{"compound": "ScF3(100) at its sixfold site", "system": "reaction Sc(OCH3)2* + F* + CH3OH(g) → Sc(OCH3)3* + HF(g) at a top Sc atom (originally bonded to 6 F), 1.62 nm² cell", "method": "r2SCAN+rVV10", "remark": "not checked against measurements", "ΔE of ligand uptake [eV]": 0.51}
{"compound": "AlCTi2", "space_group": "P6_3/mmc", "system": "Pd_{C}", "method": "r2SCAN", "magnetic moment on the Pd atom [μB]": 0, "relaxation volume [Å³]": 11.2, "closest Pd-Ti contact [Å]": 2.38, "closest Pd-C contact [Å]": 2.40}
{"compound": "amorphous GaZnO_x (Ga/Zn = 1/5)", "system": "O atom (neighbours Zn at 1.96 Å (which has 3 O), Zn at 1.99 Å (4 O), Zn at 2.00 Å (4 O), Zn at 2.01 Å (4 O); 2.19 Å from the defect) at an O vacancy holding one H (charge 0; as H on metal; the missing O was bonded to 4 Zn; nearest metals Zn at 1.8 Å, Zn at 1.9 Å, Zn at 2.1 Å, Zn at 2.4 Å and Zn at 3.6 Å)", "method": "r2SCAN", "remark": "a learned potential made the glass; this form is never the stable one in HSE06", "s contribution to the local spin moment in the PAW sphere [electrons]": 0.008, "p-projected spin density integrated over the atomic PAW sphere [electrons]": 0.058}
{"compound": "H-terminated Ge(111) with one H per top-layer Ge atom", "system": "etch step (*Ge)3Ge(NH2) + HCl(g) → (*Ge)2GeCl(NH2) + *GeH (HCl breaking the Ge-Ge back bond), 1.25 nm² cell", "method": "transition-state theory on r2SCAN+rVV10", "remark": "this method missed its lab check on barriers; a higher saddle may lie on the way", "log10 of the rate of passing over the activation barrier in s⁻¹ per available site, gas reactant at 1 Torr, 25 °C": -18.8, "log10 of the rate of passing over the activation barrier in s⁻¹ per available site, gas reactant at 1 Torr, 250 °C": -9.7, "log10 of the rate of passing over the activation barrier in s⁻¹ per available site, gas reactant at 1 Torr, 600 °C": -4.7, "log10 of the rate coefficient in s⁻¹ for crossing the activation barrier from the adsorbed state, 25 °C": -18.1, "log10 of the rate coefficient in s⁻¹ for crossing the activation barrier from the adsorbed state, 250 °C": -4.7, "log10 of the rate coefficient in s⁻¹ for crossing the activation barrier from the adsorbed state, 600 °C": 2.5}
{"compound": "hydrogen-terminated silicon (111) surface with one H on each topmost atom", "system": "one impact of a neutral 25 eV Ar atom, incident along the normal, aimed at a point 0.1 Å from the highest Si atom, on a line that passes 0.10 Å from H 1.5 Å above the top and 0.10 Å from Si at the top, slab at 0 K", "method": "RPBE on r2SCAN geometries", "remark": "not checked against measurements; one trajectory, not a mean", "E_final − E_initial (relaxed slab + outgoing species at rest vs. untouched slab + free projectile) [eV]": 8.29}
{"compound": "the reaction Co(CH2CHCH2)(CO)3(g) + 1/2 CH3CH(CH3)OH(g) → Co(s) + 1/2 CH3C(CH3)O(g) + 3/2 CH2CCH2(g) + 3/2 CO2(g)", "method": "optB88-vdW//rev-vdW-DF2", "remark": "this method missed its lab check, putting depositions too far uphill", "E_elec(products) − E_elec(reactants) [eV]": 1.39, "free energy of reaction, ΔG_r, at 200 °C and a partial pressure of 1 bar for each gas [eV]": -0.08, "free energy of reaction, ΔG_r, at 300 °C and a partial pressure of 1 bar for each gas [eV]": -0.35, "free energy of reaction, ΔG_r, at 400 °C and a partial pressure of 1 bar for each gas [eV]": -0.62}
{"compound": "[Fe(CN)2(H2O)4]⁺ dissolved in water", "system": "octahedral, doublet, ligand bound by 2 C; ligand, in any protonation state: cyanide", "method": "ωB97M-V/SMD//B3LYP-D4 with no outer waters", "Fe–C(ligand) WBI": 0.64, "lowest Fe–H2O bond order (Wiberg)": 0.22, "largest Fe–water Wiberg bond order": 0.36}
{"compound": "palladium", "space_group": "Fm-3m", "system": "in shear on (111) along [-1-12], other stresses relaxed", "method": "r2SCAN", "remark": "a lower, probably false magnetic state was set aside", "E_strain at shear strain γ = 1.4% [meV atom⁻¹]": 0.3, "E_strain at shear strain γ = 3.5% [meV atom⁻¹]": 1.8, "E_strain at shear strain γ = 7% [meV atom⁻¹]": 7.4}
{"compound": "gas-phase reaction SiBr4 + CH3CH2OH → SiBr3OCH2CH3 + HBr", "method": "transition-state theory with Eckart tunneling on PBE0-D3(BJ)//ωB97X-D3(BJ)", "remark": "the same calculation in ωB97M-V missed its lab check on rates; part of the path wasn't followed, so the barrier may be higher", "log10(k_∞/cm³ molecule⁻¹ s⁻¹) at 100 °C": -22.0, "log10(k_∞/cm³ molecule⁻¹ s⁻¹) at 200 °C": -20.5, "log10(k_∞/cm³ molecule⁻¹ s⁻¹) at 300 °C": -19.5, "log10(k_∞/cm³ molecule⁻¹ s⁻¹) at 400 °C": -18.8}
{"compound": "In monomer on bare AlN(10-10)", "method": "transition-state theory on HSE06//r2SCAN+rVV10 with r2SCAN+rVV10's prefactor", "remark": "the same calculation in r2SCAN+rVV10 missed its lab check on barriers", "single-path hopping rate in the second most favourable direction at 25 °C [s⁻¹]": 0.0013, "single-path hopping rate in the second most favourable direction at 100 °C [s⁻¹]": 1.4, "single-path hopping rate in the second most favourable direction at 250 °C [s⁻¹]": 4300, "single-path hopping rate in the second most favourable direction at 400 °C [s⁻¹]": 360000}
{"compound": "polar Pca2₁ phase of HfO2 with 6.25 cat.% Na and compensating vacancies on 4.69% of O sites", "system": "stress-free, one quasi-random Hf30Na2O61 cell, single domain, axis 1 the long one and 3 along the polarization as counted from fluorite", "method": "r2SCAN+rVV10", "remark": "not checked against measurements", "d31 [pm/V]": 6.0, "d32 [pm/V]": -4.8, "d15 [pm/V]": 4.1, "d24 [pm/V]": 12.0}
{"compound": "second transition state in the aqueous cleavage of the Si-C bond of SiF3-CH2CH2SiH3 (a cluster model of SiC or SiCO) by F⁻", "system": "3 further explicit waters, etchant at 1 mol/L, associative path; at this point: Si-C breaks and H transfer", "method": "B3LYP-D4/C-PCM", "Si-C bond distance (bond to the leaving group) [Å]": 2.189, "imag. freq. (abs. value) [1/cm]": 1506}
{"compound": "alpha-aluminum(III) oxide", "system": "Ta_{i}, charge -1, spin 1, about C1 symmetry", "method": "HSE06", "remark": "this charge is never the stable one; the ground state is unsure", "total aluminum spin population [electrons]": 0.27, "total oxygen spin population [electrons]": 0.50, "total tantalum spin population [electrons]": 1.23}
{"compound": "elementary step CH3OH* → CH3* + OH* over Ir(211) at a (Cp) precoverage of 1.6 per nm²", "system": "1.82 nm² cell", "method": "RPBE//rev-vdW-DF2", "activation energy (E_a) relative to the adsorbed reactant state [eV]": 1.57, "E_a,rev (from separately adsorbed products) [eV]": 2.63, "E_TS − E(gas-phase reactant) [eV]": 1.50}
{"compound": "monoanion [VO(C6H5O7)(OH)(H2O)]⁻ in water solution", "system": "distorted octahedral, singlet, ligand bound by 1 alcohol O and 2 carboxyl O, protonated at carboxyl O; ligand, in any protonation state: citrate", "method": "ωB97M-V/SMD//B3LYP-D4 with no outer waters", "intrinsic atomic orbital (IAO) charge of the V atom [e]": 1.46, "intrinsic atomic orbital (IAO) charge of the citrato ligand [e]": -1.85, "aqua ligand charge (IAO) [e]": 0.19, "IAO partial charge on the oxo oxygen [e]": -0.45, "OH ligand charge (IAO) [e]": -0.35, "IAO charge on the most positive H [e]": 0.445}
{"compound": "amorphous InGaO_x (In/Ga = 2/1)", "system": "O atom (bonded to 2 In and 1 Ga; 2.87 Å from the defect) at an O vacancy (charge +2; the missing O was bonded to 3 In; nearest metals In at 2.3 Å, In at 2.6 Å, Ga at 2.9 Å, In at 3.3 Å and Ga at 3.4 Å)", "method": "LAK on r2SCAN geometries", "remark": "such values missed their lab check; a learned potential made the glass", "NQCC C_Q for ¹⁷O [MHz]": 4.15}
{"compound": "elementary step CH2CHCH* + * → CH2CCH* + H* on Ni2Al3(10-11) with Al termination", "method": "rev-vdW-DF2", "remark": "this method missed its lab check", "activation energy (E_a) relative to the adsorbed reactant state [eV]": 1.18}
{"compound": "gaseous ClCN", "system": "name: cyanogen chloride", "method": "binary-encounter-Bethe (BEB) theory on G0W0 levels//ωB97X-D3(BJ)", "remark": "not checked against measurements", "electron energy at the peak of the ionisation cross section [eV]": 80}
{"compound": "alpha-gallium sesquioxide", "space_group": "R-3c", "system": "As_{O}, charge -1", "method": "HSE06 (partly with r2SCAN force constants) + T-matrix", "remark": "not checked against measurements; the defect's scattering is probably a little low; a charged defect's resonance can depend on the cell's size", "f_res,min from the phonon scattering phase shifts, sharp or broad resonance [THz]": 1.8}
{"compound": "C", "space_group": "Fd-3m", "system": "Al on C's site next to Mg on C's site, charge +1, spin 1, about C3v symmetry, nucleus: C with 4 C at 1.53 to 1.55 Å, 2.38 Å from the atom with the most spin, mean of 3 alike", "method": "PBEsol on HSE06 geometries", "A_iso(¹³C) [MHz]": 9.84, "b(¹³C) (where A∥ = a + 2b) [MHz]": 2.14, "Voronoi atomic spin population ρ [electrons]": 0.031}
{"compound": "amorphous 1:1:2 indium-gallium-zinc oxide", "system": "O atom (bonded to 1 In, 1 Ga and 1 Zn; 2.82 Å from the defect) at an O vacancy with one H 4.8 Å away (charge -1; as H on metal; the missing O was bonded to 1 In and 2 Zn; the metals nearest to the vacant site are In at 1.4 Å, Zn at 2.0 Å, Zn at 2.5 Å, Zn at 3.1 Å and Zn at 3.3 Å)", "method": "LAK on r2SCAN geometries", "remark": "such values missed their lab check; a learned potential made the glass; metals trap two of the electrons, and in HSE06 such forms are almost never as stable as charge +1", "NQCC C_Q for ¹⁷O [MHz]": -4.38}
{"compound": "the reaction SiF2CH3* → CH3* + SiF2* on Pt(111)", "method": "rev-vdW-DF2", "remark": "not checked against measurements", "energy change of the surface reaction, each species adsorbed on its own [eV]": -0.40}
{"compound": "beryllium-doped silicon (Fd-3m) with a substitutional dopant concentration of 3.9×10²⁰ cm⁻³ (0.781 at.%)", "system": "periodic array of neutral dopants, at the undoped r2SCAN lattice, no spin-orbit coupling", "method": "LAK on r2SCAN geometries", "remark": "not checked against measurements", "VBM position above E_F [eV]": 0.206, "conduction band edge energy measured from the Fermi level [eV]": 1.236}
{"compound": "SiHBr adsorbed on the Si-terminated Mo5Si3(110) surface", "method": "RPBE//rev-vdW-DF2", "remark": "the same calculation in rev-vdW-DF2 missed its lab check", "formation energy taking SiH4(g), HBr(g) and H2(g) as reference states [eV]": -1.19}
{"compound": "amorphous In-Ga-Zn oxide (In:Ga:Zn = 1:4:1)", "system": "Ga atom (neighbours O at 1.87, 1.88 and 1.90 Å; H at 1.55 Å; nearest metal Zn at 2.83 Å; 1.55 Å from the defect) at an O vacancy holding two H (charge 0; as two H on metals; the missing O was bonded to 3 Ga; nearest metals Ga at 2.1 Å, Ga at 2.3 Å, Ga at 2.9 Å, Zn at 3.0 Å and Ga at 3.2 Å)", "method": "r2SCAN", "remark": "such values missed their lab check; a learned potential made the glass; includes a lasting rearrangement of the glass", "C_Q(⁷¹Ga) [MHz]": -25.9, "η (EFG)": 0.48}
{"compound": "Mn_Si at the coincidence-site interface between C54 TiSi2(001) and bilayer graphene", "system": "most stable site, one solute atom per 0.59 nm², matched at 1:4 surface cells, rotated by 0.1°, graphene strained by -2.8% and -3.4%, with a the shortest axis and c the longest", "method": "r2SCAN+rVV10", "remark": "an idealized interface, with no sites tried inside the graphene", "shortest Mn-Si distance from the solute [Å]": 2.39, "shortest Mn-Ti distance from the solute [Å]": 2.75, "Bader charge of the manganese solute [e]": 0.25, "on-site moment of the Mn solute by Hirshfeld population analysis [μB]": 3.04, "V_Voronoi of the Mn solute [Å³]": 16.5}
{"compound": "fluorinated silicate glass (SiOF) containing 7 at.% F (Si36F8O68 cell)", "system": "one Xe atom, at one cell's bottleneck, in a ring of 10 Si and 10 O atoms, centred 1.55 Å from the nearest atom of the undisturbed glass, closest contact Xe to F 2.80 Å", "method": "r2SCAN on r2SCAN+rVV10 geometries", "remark": "not checked against measurements; the glass is a bond-switching model", "energy barrier for permeation from the gas phase to the highest saddle point on the most favourable path through the glass [eV]": 2.51, "percolation barrier for diffusion through the glass, measured from the deepest site [eV]": 2.44}
{"compound": "amorphous 2:3:1 indium-gallium-zinc oxide", "system": "O atom (bonded to 3 In and 1 Zn; 3.40 Å from the defect) at interstitial H (charge +1; as a hydroxyl; nearest metals Ga at 2.4 Å, Ga at 2.5 Å, Ga at 2.6 Å, In at 2.8 Å and Zn at 2.8 Å)", "method": "r2SCAN", "remark": "such values missed their lab check; a learned potential made the glass; the sign means little, as η is near 1", "NQCC C_Q for ¹⁷O [MHz]": -1.86, "η (EFG)": 0.94}
{"compound": "a Si dangling bond (backed by three O) with Al in place of the Si near the interface of SiO2 on Si0.5Ge0.5(001) strained to Si", "system": "3.2 Å into the amorphous SiO2 from interface 2", "method": "HSE06", "remark": "one site in one model; a hybrid's energy for a metal is a doubtful reference; not checked against measurements", "passivation reaction energy (negative if exothermic) exchanging atoms with fcc Al and Si (Fermi level at mid-gap of Si0.5Ge0.5) [eV]": -2.12}
{"compound": "one excess H₂O, molecular or hydrolysed into two hydroxyls, in a-GaZnO (Ga:Zn = 5:1)", "system": "at a site beside a void where it rests at charge 0 as a whole molecule, with O bonded to Ga at 2.05 Å, Fermi level at the conduction band minimum, against water vapour", "method": "r2SCAN", "remark": "a learned potential made the glass; not checked against measurements, and a related check on crystals missed; without dispersion; one site in one model; includes a lasting rearrangement of the glass", "defect formation energy E^f[X^q] for q = 0 [eV]": -0.57}
{"compound": "the reaction Ru(acac)2(CO)2* → Ru(acac)(CO)2* + acac* on Ru(0001) precovered with 7.5 O per nm²", "system": "1.59 nm² cell, acac: acetylacetonate", "method": "optB88-vdW//rev-vdW-DF2", "remark": "the same calculation in rev-vdW-DF2 missed its lab check on clean surfaces' barriers; only an estimate, as no saddle converged; the clean surface's value is doubtful", "transition-state energy relative to that on the clean surface, both referenced to the gas phase [eV]": 0.96}
{"compound": "the reaction chd* → cyclo[CH2CHCHCHCHCH]* + H* on Mo(110) precovered with 1.7 PhEt per nm²", "system": "1.75 nm² cell, PhEt: ethylbenzene, chd: 1,3-cyclohexadiene", "method": "harmonic transition-state theory on rev-vdW-DF2", "remark": "this method missed its lab check on clean surfaces' barriers; the layer rearranges into a higher form than its reference, and a lower one may exist; the search may have missed a lower arrangement of the layer; any barrier to entering the layer is left out; may be too fast, as any rise to the separated fragments isn't counted", "log10 of the reactive uptake coefficient at 300 °C, excluding site blocking by the layer": 0.0}